Q: What does GGA-PBEsol give for the (001) facet of ZrNF [P2₁/c] (slab thickness = 7.9 Å)?
A: The EA is 1.48 eV.